DFT results

BaCdP2O7 (space group P-1), neutral P-on-Cd antisite, 44-atom cell; B3LYP; computed largest eigenvalue gap in the neighborhood of the Fermi level 3.114 eV; computed occupied-unoccupied gap 3.114 eV; net magnetic moment of the simulation cell (spin only) 1 μB; largest local magnetic moment (spin contribution) 0.262 μB